GGA-PBEsol run on ordered MoS1.5Se0.5, nanosheet (remark: doubtful: the gap is so narrow that the bands may be crossed or inverted) finished: calculated smallest direct gap = 0.050 eV